1. Lu2FeIr5B2 (No. 127), (310) facet: r²SCAN specific surface energy 2.55 J/m^2